DFT results

crystal  symmetry  system  theory  remark  result
amorphous InGaZnO$_4$  -  O atom (bonded to 1 In, 1 Ga and 1 Zn; 2.52 Å from the defect) at interstitial H (charge +1; as a hydroxyl; nearest metals Zn at 2.3 Å, Zn at 2.3 Å, Zn at 2.5 Å, In at 2.6 Å and Ga at 2.9 Å)  r2SCAN meta-GGA  such values missed their lab check; a learned potential made the glass  C_Q (e²qQ/h) of ¹⁷O 5.44 MHz; quadrupolar asymmetry 0.63
α-quartz SiO$_2$  P3$_2$21  aluminum replacing silicon (AlSi)  HSE06 hybrid DFT  a lower state may be missing; the host's gap may be too narrow; not checked against measurements  E(0/+1) - E$_{VBM}$ 0.20 eV; E$_{CBM}$ - E(0/+1) 7.61 eV; E(-1/0) - E$_{VBM}$ 1.34 eV; E$_{CBM}$ - E(-1/0) 6.48 eV
adsorbate-free Pt(111)  -  one impact of a neutral 4 eV Xe atom, projectile launched 45° from the normal, aimed to miss one top-layer platinum atom by 1.59 Å and another by 1.69 Å, 0 K substrate, depths taken from the highest host atom, negative above it  r²SCAN molecular dynamics  one trajectory, not a mean  E$_{kin}$ of the slab at 1.3 fs 0.00 eV; E$_{kin}$ of the slab at 27.2 fs 0.00 eV; E$_{kin}$ of the slab at 53.6 fs 0.00 eV; E$_{kin}$ of the slab at 80.2 fs 0.00 eV; E$_{kin}$ of the slab at 107.7 fs 0.02 eV; E$_{kin}$ of the slab at 137.3 fs 0.22 eV
HfO$_2$ (amorphous, 6.7 surface OH per nm²)  -  N atom (bonded to 2 H and N, and to Hf of the surface) of intact adsorbed N2H4, adsorbed at an areal density of 0.84/nm²  r²SCAN+rVV10  one small patch, and a learned potential made the glass  nitrogen–hydrogen bond length 1.02 angstrom; internuclear distance of the nitrogen-nitrogen bond 1.44 angstrom; distance from adsorbate N to the bonded surface Hf atom 2.48 angstrom; height h above the top non-H atom of the adsorbate-free slab -1.3 angstrom
surface reaction cyclo[CH(O)CHCHCHCH](ads) → Cp(ads) + O(ads) on Ni(111)  -  -  rev-vdW-DF2  this method missed its lab check  barrier height from the adsorbed reactant to the transition state 0.41 eV
bare Ru(0001)  -  ordered monolayer of the thiol C11H24OS (R-SH → RS* + ½ H2, R = 11-hydroxyundecyl), 3.97 molecules per nm², 1 per cell  rev-vdW-DF2  -  N$_{gauche}$ in the tails 0 per cell; average number of bonds formed with the substrate 3 per molecule; mean bond length between adsorbate S and surface Ru 2.33 angstrom
LaScO$_3$ (perovskite)  -  monodomain epitaxial (111) film, misfit strain +2%, P21/c symmetry, a ≤ b ≤ c in pseudocubic notation, at 0 K and constant strain  r²SCAN+rVV10 with PBEsol's Born charges and ε∞  not checked against measurements  orientationally averaged static dielectric constant 32.0; out-of-plane ε(0) 30.9; static ε$_r$ (E ∥ a) 31.4; ε$_b$(0) 31.4; static permittivity ε$_c$ 33.2
bare Mo(110) slab  -  Al atom (bonded to 2 C and Cl, and to 3 Mo of the surface) of intact adsorbed AlMe2Cl, adsorbed at an areal density of 0.89/nm²  r²SCAN ΔSCF on r²SCAN+rVV10 geometries  its lab check passed, but had no case like this; its calibration, in a metal, may not carry over; at best metastable, as a reacted form is lower  Al 2p3/2 core-level binding energy (CLBE, Fermi-level reference, aligned to one measured peak) 72.80 eV